Calculated properties

Compound, System, Functional, Remark, Reaction energy of ligand uptake [eV]
ScF3(100) at its sixfold site, "reaction Sc(Me2amd)2* + F* + H(Me2amd)(g) → Sc(Me2amd)3* + HF(g) (Me2amd = N,N'-dimethylacetamidinate) at a top Sc atom (originally bonded to 6 F), 1.62 nm² cell", HSE06-D3(BJ)//r2SCAN+rVV10, not checked against measurements; a state may be metastable, 1.41
amorphous ZrF4, "reaction Zr(acac)3* + F* + Sn(acac)2(g) → Zr(acac)4* + SnF(acac)(g) at a top Zr atom (originally bonded to 6 F), 1.39 nm² cell", RPBE//r2SCAN+rVV10, not checked against measurements; a state may be metastable; crowded by its periodic images; one site of one small amorphous model, 1.03
GaF3 (01-12) facet at its site of sixfold coordination, "reaction GaBr* + F* + HBr(g) → GaBr2* + HF(g) at a top Ga atom (originally bonded to 6 F), 2.01 nm² surface cell", r2SCAN+rVV10, not checked against measurements; a state may be metastable, -0.01